[vdW-DF3-opt1] TlBiTe₂ (space group R3m): wavenumber of the lowest-lying optical phonon at the Brillouin zone centre (negative if imaginary) = 45.15 cm^-1
[DFT (PBEsol)] Ti₄NiCu (space group P4/mmm): elastic modulus C33 = 172.2 GPa, elastic modulus C44 = 89.01 GPa, direction-averaged Drude plasma frequency = 3.631 eV, intraband plasma frequency ωp (E ∥ ab) = 3.999 eV, ωp ∥ c = 2.752 eV, mean ρ0 × λ over crystal directions = 14.21 10⁻¹⁶ Ω m²
[DFT (PBEsol)] Cs₂AuH (space group R3̄m): ΔHf = -0.15 eV/atom
[r²SCAN+D3(BJ)] stibnite Sb₂S₃ (space group Pnma): wavenumber of the lowest-lying optical phonon at the Brillouin zone centre (negative if imaginary) = 23.88 cm^-1
[DFT (PBEsol)] ScHOSe (space group P21/m): wavenumber of the lowest-lying optical phonon at the Brillouin zone centre (negative if imaginary) = 96.38 cm^-1, one-third of the trace of the high-frequency dielectric tensor = 7.203, directionally averaged long-wavelength refractive index = 2.684
[DFT (LDA)] ZrAgCu₄ (space group F4̄3m): ΔHf = -0.19 eV/atom
[DFT (PBEsol)] vacancy-ordered double perovskite Rb2SnCl6 (space group Fm-3m), +2% uniaxial strain along [001], other dimensions held: one-third of the trace of the high-frequency dielectric tensor = 2.913, directionally averaged long-wavelength refractive index = 1.707, extraordinary minus ordinary refractive index = -0.001 [experiment: unstrained Rb2SnCl6 (Fm-3m): refractive index 1.658 (at 589 nm)]
[DFT (PBEsol)] cubic Mg₂Si, -2% biaxial strain in the (111) plane: wavenumber of the lowest-lying optical phonon at the Brillouin zone centre (negative if imaginary) = 268.0 cm^-1
[DFT (PBEsol)] Nb₆MoSn (space group Pm3̄): longitudinal sound velocity vl (polycrystalline) = 5.651 km/s, S-wave velocity of the polycrystalline material = 2.845 km/s, elastic Debye temperature θD = 364.8 K
[vdW-DF2] CuF₃ (space group R3̄c): wavenumber of the lowest-lying optical phonon at the Brillouin zone centre (negative if imaginary) = 109.6 cm^-1
[DFT (PBEsol)] cubic MgO₂: bulk elastic modulus = 139 GPa
[DFT (r2SCAN)] BaGa₂PbO₆ (space group R3̄): wavenumber of the lowest-lying optical phonon at the Brillouin zone centre (negative if imaginary) = 68.67 cm^-1
[DFT (r2SCAN)] HfSi₂C₃ (space group Imm2): calculated density = 6.236 g/cm^3, mean nearest-neighbor separation = 1.928 angstrom, a-axis length = 3.207 angstrom, lattice parameter b = 9.864 angstrom, c-axis length = 4.558 angstrom, average Hf-site bond length (4 nearest neighbors) = 2.159 angstrom
[hybrid DFT (HSE06)] In₂Ga₅AlP₈ (space group P3m1): me* = 0.20 m0
[AM05+U] YLaAl₄ (space group F4̄3m): DOS near EF (about ±0.2 eV) = 0.705 states/eV per atom
[DFT (PBEsol)] Ti₃C₂ (space group R3̄c): basal-plane ρe-ph at 300 K = 44.85 μΩ·cm, phonon contribution to the c-axis resistivity at 300 K = 69.05 μΩ·cm, EPC constant λ = 0.404, average distance an electron travels between collisions at 300 K = 3.436 nm
[DFT (LDA)] Ba₂SCl₂ (space group P3̄m1): elastic modulus C33 = 47.59 GPa, elastic modulus C44 = 24.79 GPa, VRH Poisson's ratio = 0.325
[DFT (PBEsol)] GaSb₂O₄Br (space group P4/mmm): V/N = 14.6 Å^3/atom
[DFT (r2SCAN)] CuCd2GaTe4 (space group I-42m): V/N = 31.1 Å^3/atom
[SevenNet-l3i5 (machine-learned potential)] In₂GeBr₂I₂ (space group C2/m): bulk elastic modulus = 12 GPa
[DFT (PBEsol)] Zr₂NbCo₂ (space group Immm), +1.2% biaxial strain in the (001) plane (remark: without LO-TO splitting): highest-frequency Γ mode without LO–TO splitting = 242 cm^-1
[WC] L12 TaRh₃, +2.25% shear strain between [110] and [001]: DOS near EF (about ±0.2 eV) = 0.530 states/eV per atom, average electron speed at the Fermi level = 5.290 10⁵ m/s
[hybrid DFT (HSE06)] Sr₂PtAuZn₂Si₄ (space group C222): DOS near EF (about ±0.4 eV) = 0.221 states/eV per atom, highest Gamma-point phonon wavenumber of the calculated cell = 390.1 cm^-1, energy relative to the composition-weighted average of SrAuZnSi₂ and SrPtZnSi₂ in their I4̄m2 forms = -7.686 meV per atom
[DFT (r2SCAN)] ZnPtH₆ (space group R3̄): calculated density = 6.476 g/cm^3, mean nearest-neighbor separation = 1.659 angstrom, a-axis length = 4.510 angstrom, c-axis length = 11.64 angstrom, average Zn-site bond length (6 nearest neighbors) = 1.810 angstrom